Within DFT-r2SCAN, VSiC2 (Pmn21, #31) is found to have a room-temperature resistivity of 99.1 μΩ·cm.
Within DFT-r2SCAN, Ag2TiSTe2 (Cmc21) (remark: doubtful: the gap is so narrow that the bands may be inverted) is found to have a CBM effective mass of 0.84 mₑ.
NiRhCaSi2 (I-4m2, #119) was studied in SOGGA, where its ΔE_f equals -0.83 eV atom⁻¹.
Within DFT-r2SCAN, B2PN (R3m, #160) is found to have a volume of 8.8 Å³ per atom.
CsH2N (Cm) (+1% biaxial strain in the (100) plane) was studied in PET-MAD-S 1.6 (machine-learned potential) (remark: doubtful: it relaxed to a cell whose proportions differ from the given one's by over 8%), where its volume equals 18.1 Å³ per atom.
MnNaSe2 (I-4m2, #119) was studied in vdW-DF-cx, where its electronic density of states near the Fermi level (within about 0.2 eV) equals 0.374 states/eV per atom, its mean Fermi velocity ⟨v_F⟩ equals 3.658 10⁵ m/s, its spin polarisation in the vicinity of the Fermi level equals 100 % and its largest atomic spin magnetic moment equals 3.746 μ_B.
Within DFT-PBEsol, HfZrNb2Si2 (I4mm) is found to have a volume of 17.5 Å³ per atom.
Within PET-MAD-S 1.6+D3(BJ) (machine-learned potential), phosphorus pentafluoride (P63/mmc, #194) (pressurized to 1.5 GPa) (remark: without LO-TO splitting) is found to have a top zone-centre optical mode of 1002 1/cm.